Crystal  Space group  Method  Remark  Longitudinal acoustic velocity (polycrystalline average) [km/s]  Polycrystalline transverse sound velocity [km/s]  Debye temperature derived from elastic moduli [K]
In3AlGa2P6  Cm  PBEsol  -  5.484  3.050  357.3
irarsite (IrAsS)  P2_13, No. 198  r2SCAN  -  5.845  3.485  452.5
LaYTa2O8  C2  PBEsol  -  5.638  2.998  426.2
K4Ba4Hg4Bi3Sb  P-43m, No. 215  PBEsol  -  2.584  1.492  150.8
BaSrCaLaTe4  P2/m, No. 10  HSE06  -  3.664  2.089  208.9
intermetallic W6PdIr  Pm-3, No. 200  PBEsol  -  4.871  2.282  307.5
intermetallic MgYPt2  Fm-3m, No. 225  SevenNet-l3i5 (machine-learned potential)  -  3.523  0.990  125.5
Ag3ScAl2O6  C2/m  PBEsol  -  6.141  2.994  440.4
intermetallic Fe5Co  P-1, No. 2  PBEsol  doubtful: it relaxed to a cell whose proportions differ from the given one's by over 8%  6.269  3.420  510.7
Li2BaSiSTeSe2  Cm, No. 8  r2SCAN  -  3.836  2.117  236.2
IrBiS  P213  HSE06  -  4.607  2.676  329.3
Zr6CN3  C2, No. 5  PBEsol  -  7.122  4.186  565.6